With r²SCAN, we obtain for PdSiGe2P2 in P1 an average distance from Ge to its 4 nearest neighbors of 2.403 Å.

Calculations on Zn12Si5GeO24 in #1 with r²SCAN yield an average distance from Ge to its 4 nearest neighbors of 1.750 Å.

With HSE, we obtain for Sn3SiGe2N8 in #8 an average distance from Ge to its 4 nearest neighbors of 1.972 Å and an average distance from Si to its 4 nearest neighbors of 1.929 Å.

With r²SCAN, we obtain for Sr2Pd2SiGe5 in Amm2 an average distance from Ge to its 4 nearest neighbors of 2.607 Å.

Calculations on In8SiGe3O4 in C2 with r²SCAN yield an average distance from Ge to its 4 nearest neighbors of 2.598 Å and an average distance from Si to its 4 nearest neighbors of 2.571 Å.

With HSE06+D3, we obtain for GeSSe in #14 an average distance from Ge to its 4 nearest neighbors of 2.291 Å.

With r²SCAN, we obtain for Ag4SiGeTe6 in #8 an average distance from Ge to its 4 nearest neighbors of 2.678 Å and an average distance from Si to its 4 nearest neighbors of 2.571 Å.

Calculations on Fe2Si3Ge5As3P5 in #1 with r²SCAN yield an average distance from Ge to its 4 nearest neighbors of 2.379 Å.

Calculations on Sn5Si4Ge in #8 with r²SCAN yield an average distance from Ge to its 4 nearest neighbors of 2.513 Å and an average distance from Si to its 4 nearest neighbors of 2.538 Å.

With r²SCAN+D3(BJ), we obtain for SnGeS2Se2 in #16 an average distance from Ge to its 4 nearest neighbors of 2.304 Å.